LAK on r2SCAN geometries run on amorphous InGaZnO4 of low density (5.24 g/cm³), O atom (bonded to 2 In, 1 Ga and 1 Zn at 1.93 to 2.22 Å), defect-free, quenched sample 5 (remark: such values missed their lab check; a learned potential made the glass) finished: quadrupole coupling C_Q of ¹⁷O = 2.62 MHz